Within r2SCAN, pristine (211) surface of CsCl-type NiAl (single primitive cell in the surface plane, no lateral supercell) is found to have a first-to-second-layer spacing relaxation, Δd_12 (contraction negative) of -16.6 %. CuAl2-type Ta2Si(110), Ta termination, smooth bare surface (cleavage plane chosen to leave the surface layer 0.75 Å above the adjacent (Si) layer, primitive (1×1) cell) was studied in r2SCAN, where its first-to-second-layer spacing relaxation, Δd_12 (contraction negative) equals -72.2 %. Within r2SCAN, Ir-terminated CsCl-type IrAl(111) with a flat, clean surface (primitive surface cell) is found to have a first-to-second-layer spacing relaxation, Δd_12 (contraction negative) of -33.7 %. Within r2SCAN, Al-terminated θ-CuAl2(101) with a flat, clean surface (cleavage plane chosen to leave the surface layer 1.19 Å above the adjacent (Al) layer, primitive (1×1) cell) is found to have a first-to-second-layer spacing relaxation, Δd_12 (contraction negative) of -36.9 %. Within r2SCAN, W(110) (bcc, clean flat surface) (single primitive cell in the surface plane, no lateral supercell) is found to have a first-to-second-layer spacing relaxation, Δd_12 (contraction negative) of -3.7 %. fcc Ir(331) with a flat, clean surface (primitive surface cell) was studied in r2SCAN, where its first-to-second-layer spacing relaxation, Δd_12 (contraction negative) equals -9.8 %. Within r2SCAN, pristine (010) surface of FeB-type TiSi (single primitive cell in the surface plane, no lateral supercell) is found to have a first-to-second-layer spacing relaxation, Δd_12 (contraction negative) of -2.9 %. Within r2SCAN, Al/Ni-terminated D513 Ni2Al3(10-10) with a flat, clean surface (termination whose top layer sits 1.16 Å above the next (Al/Ni) layer, primitive surface unit cell) is found to have a first-to-second-layer spacing relaxation, Δd_12 (contraction negative) of -18.4 %. pristine (010) surface of FeB-type HfSi (single primitive cell in the surface plane, no lateral supercell) was studied in r2SCAN, where its first-to-second-layer spacing relaxation, Δd_12 (contraction negative) equals -3.4 %. Within r2SCAN, Al-terminated C15 Al2Sc(111) with a flat, clean surface (cleavage plane chosen to leave the surface layer 1.64 Å above the adjacent (Sc) layer, primitive (1×1) cell) is found to have a first-to-second-layer spacing relaxation, Δd_12 (contraction negative) of -10.5 %. Al-terminated C2/m-Al8Mo3(001) surface, atomically flat and clean (cut with its top layer 1.16 Å above the next (Mo) layer, primitive surface cell, cell with β = 101°) was studied in r2SCAN, where its first-to-second-layer spacing relaxation, Δd_12 (contraction negative) equals -11.2 %. Within r2SCAN, Fe2P-type Pd2Si(10-10), Pd termination, smooth bare surface (cleavage plane chosen to leave the surface layer 0.34 Å above the adjacent (Si) layer, primitive (1×1) cell) is found to have a first-to-second-layer spacing relaxation, Δd_12 (contraction negative) of -24.0 %. Within r2SCAN, MnP-type PdSi(001), Si termination, smooth bare surface (cleavage plane chosen to leave the surface layer 0.73 Å above the adjacent (Pd) layer, primitive (1×1) cell) is found to have a first-to-second-layer spacing relaxation, Δd_12 (contraction negative) of -5.0 %. Within r2SCAN, Al-terminated L12 Al3Sc(210) with a flat, clean surface (single primitive cell in the surface plane, no lateral supercell) is found to have a first-to-second-layer spacing relaxation, Δd_12 (contraction negative) of -16.4 %. Al-terminated C15 Al2Lu(100) with a flat, clean surface (primitive surface cell) was studied in r2SCAN, where its first-to-second-layer spacing relaxation, Δd_12 (contraction negative) equals -3.8 %. D022 Al3Hf(112) with a flat, clean surface (slab supercell with a 116 Å² surface area per side) was studied in r2SCAN, where its first-to-second-layer spacing relaxation, Δd_12 (contraction negative) equals -0.9 %. Within r2SCAN, MnP-type PtSi(001), Si termination, smooth bare surface (cleavage plane chosen to leave the surface layer 0.66 Å above the adjacent (Pt) layer, primitive (1×1) cell) is found to have a first-to-second-layer spacing relaxation, Δd_12 (contraction negative) of 32.4 %. Within r2SCAN, MnP-type IrSi(001), Si termination, smooth bare surface (cleavage plane chosen to leave the surface layer 0.89 Å above the adjacent (Ir) layer, primitive (1×1) cell) is found to have a first-to-second-layer spacing relaxation, Δd_12 (contraction negative) of -12.3 %. δ-Ni2Si(010) with a flat, clean surface (single primitive cell in the surface plane, no lateral supercell) was studied in r2SCAN, where its first-to-second-layer spacing relaxation, Δd_12 (contraction negative) equals -0.6 %. bcc Mo(110) with a flat, clean surface (primitive surface cell) was studied in r2SCAN, where its first-to-second-layer spacing relaxation, Δd_12 (contraction negative) equals -4.9 %. Pnma Rh2Si(010) with a flat, clean surface (80 Å² surface cell) was studied in r2SCAN, where its first-to-second-layer spacing relaxation, Δd_12 (contraction negative) equals -1.8 %. Within r2SCAN, Al-terminated C2/m-CuAl(001) surface, atomically flat and clean (cut with its top layer 0.22 Å above the next (Al) layer, termination variant 1, primitive surface cell, cell with β = 125°) (remark: the bare face reconstructs in a wider cell) is found to have a first-to-second-layer spacing relaxation, Δd_12 (contraction negative) of -99.0 %. L12 Al3Zr(111) with a flat, clean surface (slab supercell with a 116 Å² surface area per side) was studied in r2SCAN, where its first-to-second-layer spacing relaxation, Δd_12 (contraction negative) equals 4.2 %. Within r2SCAN, Si-terminated C11b-MoSi2(101) surface, atomically flat and clean (cleavage plane chosen to leave the surface layer 0.99 Å above the adjacent (Mo) layer, primitive (1×1) cell) is found to have a first-to-second-layer spacing relaxation, Δd_12 (contraction negative) of -9.7 %.